Simulation summary

Task: estimate the r²SCAN+rVV10 result for orthorhombic GaCl$_2$ (Pnna).
Answer: conduction-band density of states effective mass 0.94 m_e, electron effective mass in the lightest direction 0.79 m_e, largest principal value of the conduction-band effective mass tensor 1.29 m_e, splitting between the lowest and next conduction bands at the conduction band minimum 0.33 eV, DOS effective mass m$_d$* for holes 5.09 m_e and lowest hole effective mass in any crystal direction 1.32 m_e

Task: estimate the r²SCAN+rVV10 result for rhombohedral Be$_2$Al$_2$SnO$_7$ (R32).
Answer: conduction-band density of states effective mass 0.55 m_e, electron effective mass in the lightest direction 0.55 m_e, largest principal value of the conduction-band effective mass tensor 0.61 m_e, splitting between the lowest and next conduction bands at the conduction band minimum 3.48 eV, DOS effective mass m$_d$* for holes 7.69 m_e and lowest hole effective mass in any crystal direction 1.41 m_e